DFT results

We ran HSE06 ΔSCF on r²SCAN+rVV10 geometries on a C atom (bonded to 2 H, O and C; one of 4 alike) of intact adsorbed Ti(OEt)4 on α-cristobalite SiO2(101) surface with 4.9 single silanol groups per nm² (adsorbate coverage of 0.61 per nm²) (remark: not checked against measurements) and found that its core-level C 1s binding-energy shift (relative to C bonded to 2 H, O and C in gaseous Ti(OEt)4) is -0.39 eV.
When a C atom (bonded to N and 3 C) of intact adsorbed tBuNH2 on hydroxylated monoclinic HfO2(-111), with 2.3 terminal OH and 2.3 bridging OH per nm² (coverage 0.76 per nm²) is calculated with HSE06 ΔSCF on r²SCAN+rVV10 geometries (remark: not checked against measurements), the core-level C 1s binding-energy shift (relative to C bonded to N and 3 C in gaseous tBuNH2) is -0.18 eV.
We ran r²SCAN ΔSCF on r²SCAN+rVV10 geometries on a C atom (in CHF; bonded to H and F, and to N of the surface) of reacted CHF3 (split into CHF (on N) and 2 × F (on Si)) on bare β-Si3N4(0001) (coverage 0.67 per nm²) (remark: not checked against measurements; the surface is metastable, as it has a lower form; other products may be lower; less sure, as electrons probably drifted into a level that the hole pulls down) and found that its C 1s CLS (ref. C bonded to H and 3 F in CHF3 gas) is -5.03 eV and its screening-induced part of the C 1s core-level shift relative to the C bonded to H and 3 F in free CHF3 molecules is -3.75 eV.
We ran r²SCAN ΔSCF on r²SCAN+rVV10 geometries on a C atom (in CHO2; bonded to H and 2 O) of the adsorbed product of the step OH* + HCOOH → O2CH* + H2O on hydroxylated w-ZnO(0001) with a bridging OH coverage of 5.6 nm⁻² (adsorbate coverage of 0.92 per nm²) (remark: not checked against measurements; the slab has an unscreened polarization field; the product may have lower forms; less sure, as electrons probably drifted into a level that the hole pulls down) and found that its C 1s CLS (ref. C bonded to H and 2 O in HCOOH gas) is -3.90 eV and its screening-induced part of the C 1s core-level shift relative to the C bonded to H and 2 O in free HCOOH molecules is -2.47 eV.